Formula & Space group & Method & Real part of the dielectric function at 633 nm & Dielectric loss factor ε″ at 633 nm wavelength \\
\hline
Co₂LaAs₂ & I4/mmm & r2SCAN & 3.2 & 14 \\
Pd5InSe2 & I4/mmm & r2SCAN+rVV10 & -6.0 & 25 \\
Zr₅Te₄ & I4/m & r2SCAN & -0.88 & 13 \\
CuNiCa & Cm & r2SCAN & -5.7 & 15 \\
Pt₄Co & I4/mmm & r2SCAN & -20 & 25 \\
ScY₂ & R3m & r2SCAN & -2.4 & 19 \\
GaIrNb & P-6m2 & r2SCAN & 22 & 21 \\
GaMnTi & P6₃/mmc & r2SCAN & 1.1 & 23 \\
Zn₆Ru₂Ge & C2/m & r2SCAN & 6.0 & 18 \\
ZnPt₆Rh & P4/mmm & r2SCAN & -19 & 27 \\
IrRhHf₂Ge₂ & Pmc2₁ & r2SCAN & 7.9 & 22 \\
HoAsS & Pnma & r2SCAN & -1.4 & 13 \\